Simulation summary

Within r2SCAN, tetragonal Au7GaSn2Sb2 (I4/mmm) is found to have an average DOS within approximately ±0.4 eV of the Fermi level of 0.420 states/eV per atom.
Neutral Al on the Y site in trigonal Y3RhAl3Sn2 (P31m) (27-atom host supercell) was studied in PBEsol, where its average DOS within approximately ±0.4 eV of the Fermi level equals 0.375 states/eV per atom.
rhombohedral Mg4Ta3MnN8 (R-3m) was studied in r2SCAN+rVV10, where its average DOS within approximately ±0.4 eV of the Fermi level equals 0.257 states/eV per atom, its spin polarisation in the vicinity of the Fermi level equals 32.15 % and its largest local spin magnetic moment μ_spin equals 3.933 μ_B.
CsCl-type PdCu was studied in LDA, where its average DOS within approximately ±0.4 eV of the Fermi level equals 1.189 states/eV per atom.
Within HSE06, orthorhombic Y2Ir4NiGa3 (C222) (remark: doubtful: it relaxed to a cell whose proportions differ from the given one's by over 8%) is found to have an average DOS within approximately ±0.4 eV of the Fermi level of 0.417 states/eV per atom.
Within PBEsol, substitutional Pb on the In site (site 3 of 4) in monoclinic AgIn4Bi (Pm) (25% Pb substitution) is found to have an average DOS within approximately ±0.4 eV of the Fermi level of 0.440 states/eV per atom.
Within HSE06, neutral Al on the Ge site in orthorhombic Al5Ge (Cmmm) (36-atom host supercell) is found to have an average DOS within approximately ±0.4 eV of the Fermi level of 0.359 states/eV per atom.
Within OFR2, Zr substituting for Ta in Ta2AlC MAX phase (P63/mmc) (6.25% Zr) is found to have an average DOS within approximately ±0.4 eV of the Fermi level of 0.308 states/eV per atom.
Within PBEsol, orthorhombic Ag2NiGaF8 (Cmmm) is found to have an average DOS within approximately ±0.4 eV of the Fermi level of 0.496 states/eV per atom, a spin polarisation in the vicinity of the Fermi level of 0.33 % and a largest local spin magnetic moment μ_spin of 1.109 μ_B.
cubic MgLaRh4 (F-43m) was studied in SCAN+rVV10, where its average DOS within approximately ±0.4 eV of the Fermi level equals 0.908 states/eV per atom.
A neutral vacant Ti site (14-fold site) in hexagonal Ti6CoGa2 (P-62m) (27-atom host supercell) was studied in r2SCAN+rVV10, where its average DOS within approximately ±0.4 eV of the Fermi level equals 1.061 states/eV per atom.
Substitutional B on the C site (next to 3 Ta and 3 V) in rhombohedral HfTaVC2 (R3m) (sublattice concentration 1/14) was studied in r2SCAN, where its average DOS within approximately ±0.4 eV of the Fermi level equals 0.466 states/eV per atom.
Within BEEF-vdW, a neutral Nb-on-Ru antisite (next to 8 Nb and 6 Ru) in Nb4Ru5Zn (P4/mmm) (40-atom cell) is found to have an average DOS within approximately ±0.4 eV of the Fermi level of 0.872 states/eV per atom.
A neutral vacant vanadium site (next to 8 V) in cubic V3Ir (Fm-3m) (32-atom host supercell) was studied in PBEsol, where its average DOS within approximately ±0.4 eV of the Fermi level equals 0.785 states/eV per atom.
Within PBEsol, substitutional In on the Ta site (7-fold site) in orthorhombic Ta3B4 (Immm) (sublattice concentration 1/15) is found to have an average DOS within approximately ±0.4 eV of the Fermi level of 0.246 states/eV per atom.
Substitutional Ag on the Pd site (11-fold site) in hexagonal Pd2Ge (5.56% Ag substitution) was studied in r2SCAN+rVV10, where its average DOS within approximately ±0.4 eV of the Fermi level equals 0.193 states/eV per atom.